Calculated properties

| compound | method | remark | result |
|---|---|---|---|
| P213 CoSi (110)/P21/m PbTi3O7 (100) interface | r²SCAN+rVV10 | - | minimum atom–atom distance between film and substrate 1.67 Å; interfacial dipole energy 1.71 eV |
| a-ZrO2 with a NbW metal gate | DFT-r2SCAN | a learned potential made the glass | separated-electrode WF 3.928 eV; work of separation with slabs frozen at the interface geometry 3.175 J/m² |
| Fd-3m LaRu2 (100) contact on P-421m BaTe3 (001) | r²SCAN+rVV10 with HSE06 band edges | this method failed a lab check: a barrier's change between two metals on one substrate | electron injection barrier 0.46 eV; hole injection barrier 0.92 eV |
| K (110)/baddeleyite-structured HfO2 (001) interface | r²SCAN+rVV10 | this method failed a lab check: a work of adhesion's change between two substrates | work of separation (WoS) 0.62 J/m²; work of adhesion (capped at twice the metal surface energy) 0.26 J/m²; contact angle 0 degrees |
| P63/mmc Mo2GaC (0001)/Pm-3m LaMg (110) interface | r²SCAN+rVV10 | - | work of interfacial separation 3.13 J/m²; minimum atom–atom distance between film and substrate 2.76 Å; Φ(Mo2GaC) − Φ(LaMg) 1.34 eV |
| NbSi2 on GaN (000-1) | r²SCAN with HSE06 band edges | this method failed its lab check | electron injection barrier 0.85 eV; hole injection barrier 2.30 eV |
| NiSi on Si(001), with segregated Cl | r²SCAN with HSE06 band edges | this method failed its lab check | electron injection barrier 0.59 eV; hole injection barrier 0.53 eV |
| Sc on BeTe(001) | DFT-r2SCAN | - | interface energy -1.73 J/m² |